DFT results

Formula, System, Theory, Remark, Result
β-Si3N4(0001) with 6.0 F and 6.0 NH per nm², "N atom (in C2H6N; bonded to 2 C, and to Si of the surface) of reacted Zr(NMe2)4 (split into C6H18FN3Zr (with F from the slab, with no bond to the surface) and C2H6N (on Si)), coverage 0.67 per nm²", r2SCAN ΔSCF on r2SCAN+rVV10 geometries, not checked against measurements; other products may be lower, core-level N 1s binding-energy shift (relative to N bonded to 2 C and Zr in gaseous Zr(NMe2)4) 0.95 eV; initial-state part of the N 1s shift (relative to N bonded to 2 C and Zr in gaseous Zr(NMe2)4) 1.43 eV; final-state (screening) part of the N 1s shift (relative to N bonded to 2 C and Zr in gaseous Zr(NMe2)4) -0.48 eV
Si₃N₄ on the polar planes of GaN, N atom (bonded to 4 Ga at 1.90 to 2.01 Å; 2.3 Å from the defect's centre; 6.0 Å into the GaN from the interface at the N face (000-1) of GaN) at interstitial H (charge -1; 4.6 Å into the GaN from the interface at the N face (000-1) of GaN) in a stack, HSE06 ΔSCF, atoms' shifts narrowly missed their lab check; one small model of the interface, core-level N 1s binding-energy shift (relative to the mean line inside the GaN without the defect) -0.66 eV